Calculated properties

When the point defect Ge_Ga in Ga2Cu7Ca3 (#12) (1 in 6) is calculated with SOGGA, the average DOS within approximately ±0.4 eV of the Fermi level is 0.465 states/eV per atom. We ran rVV10 on Sn2ZrHfSe8 (#2) (remark: doubtful: it relaxed to a cell whose proportions differ from the given one's by over 8%) and found that its average DOS within approximately ±0.4 eV of the Fermi level is 0.393 states/eV per atom, its arithmetic mean of the Voigt and Reuss shear moduli is 12.92 GPa, its E_Hill is 34.38 GPa, its highest phonon frequency at q = 0 for the cell used in the calculation is 217.2 1/cm, its ΔE_mix vs. P-1 HfSnSe4 and P-1 ZrSnSe4 is 0.104 meV/atom and its ν_H is 0.330. We ran DFT-r2SCAN on the point defect Ag_Pd in Zn2PdMg5 (#69) (1 in 8) and found that its average DOS within approximately ±0.4 eV of the Fermi level is 0.301 states/eV per atom. When the point defect Ge_Al in Al2Pd4TiHf (#187) (1 in 8) is calculated with OFR2, the average DOS within approximately ±0.4 eV of the Fermi level is 0.560 states/eV per atom. When Ta substituting for Ag in φ-AgIn2 (I4/mcm) (1 in 8) is calculated with DFT-r2SCAN, the average DOS within approximately ±0.4 eV of the Fermi level is 0.451 states/eV per atom. When WPt6In (P4/mmm) is calculated with HSEsol, the average DOS within approximately ±0.4 eV of the Fermi level is 0.483 states/eV per atom. When the point defect Si_Al (4-fold site) in Al2In4N5As (#8) (1 in 6) is calculated with DFT-HSE06, the average DOS within approximately ±0.4 eV of the Fermi level is 0.067 states/eV per atom. We ran DFT-HSE06 on Pt17NiNb9 (#44) and found that its average DOS within approximately ±0.4 eV of the Fermi level is 0.447 states/eV per atom. When the point defect Zn_Si (5-fold site) in Ir2NpSi2 (#129) (6.25% Zn) is calculated with DFT-PBEsol (remark: not the ground state), the average DOS within approximately ±0.4 eV of the Fermi level is 1.613 states/eV per atom, the spin polarization ratio near the Fermi energy is 67.25 %, the total magnetic moment per cell is 27.88 μ_B and the maximum spin magnetic moment on a single atom is 3.349 μ_B. We ran DFT-HSE06 on Al8Cu4Yb (#71) and found that its average DOS within approximately ±0.4 eV of the Fermi level is 0.195 states/eV per atom. We ran DFT-HSE06 on the point defect C_N (next to 3 Cr and 3 Ti) in ZrTi2CrN4 (#160) (1 in 16) and found that its average DOS within approximately ±0.4 eV of the Fermi level is 0.228 states/eV per atom, its spin polarization ratio near the Fermi energy is -21.18 %, its total magnetic moment per cell is 8.546 μ_B and its maximum spin magnetic moment on a single atom is 2.435 μ_B. We ran optB88-vdW on Ta2Ru (Cmcm) and found that its average DOS within approximately ±0.4 eV of the Fermi level is 0.788 states/eV per atom. When the point defect Va_Ge^{0} (next to 2 Co and 2 Ru) in RuCo3La2Ge4 (#115) (30-atom cell) is calculated with DFT-r2SCAN, the average DOS within approximately ±0.4 eV of the Fermi level is 0.649 states/eV per atom, the spin polarization ratio near the Fermi energy is 4.54 % and the maximum spin magnetic moment on a single atom is 1.078 μ_B. We ran HISS on Al2PdTi3 (#65) and found that its average DOS within approximately ±0.4 eV of the Fermi level is 0.644 states/eV per atom. When the point defect Va_Ta^{0} (next to 4 Al and 8 Ta) in AlTa2 (#141) (24-atom cell) is calculated with DFT-PBEsol, the average DOS within approximately ±0.4 eV of the Fermi level is 0.596 states/eV per atom. When the point defect Va_Se^{0} (next to 2 Cr and 1 V) in GaCr2V2Se8 (#44) (26-atom cell) is calculated with DFT-r2SCAN, the average DOS within approximately ±0.4 eV of the Fermi level is 0.269 states/eV per atom, the spin polarization ratio near the Fermi energy is 98.02 %, the total magnetic moment per cell is 19.99 μ_B and the maximum spin magnetic moment on a single atom is 3.299 μ_B. We ran r2SCAN+D4 on a neutral He interstitial in Ba5Ag3 (Fmmm) (32-atom cell) and found that its average DOS within approximately ±0.4 eV of the Fermi level is 0.959 states/eV per atom. We ran DFT-PBEsol on NiIrNb6 (#200) and found that its average DOS within approximately ±0.4 eV of the Fermi level is 0.878 states/eV per atom. When CoRhSrSi2 (#119) is calculated with rVV10, the average DOS within approximately ±0.4 eV of the Fermi level is 0.452 states/eV per atom. We ran DFT (LDA) on AlGaIn4Sb6 (#5) and found that its average DOS within approximately ±0.4 eV of the Fermi level is 0.406 states/eV per atom. We ran vdW-DF2 on Rh12Mn2WCr (#139) and found that its average DOS within approximately ±0.4 eV of the Fermi level is 1.012 states/eV per atom, its spin polarization ratio near the Fermi energy is 28.07 % and its maximum spin magnetic moment on a single atom is 3.111 μ_B. When AlAuV4B2 (#38) is calculated with r2SCAN+D3(BJ), the average DOS within approximately ±0.4 eV of the Fermi level is 0.506 states/eV per atom. When the point defect Ag_Cu^{0} (site 2 of 2) in Cu2AgI4 (#82) (35-atom cell) is calculated with r2SCAN-L, the average DOS within approximately ±0.4 eV of the Fermi level is 0.795 states/eV per atom. When TaTi2NbAl4 (I4/mmm) is calculated with DFT-PBEsol, the average DOS within approximately ±0.4 eV of the Fermi level is 0.685 states/eV per atom and the ΔE_mix vs. P4/mmm TiNbAl2 and P4/mmm TaTiAl2 is 1.066 meV/atom.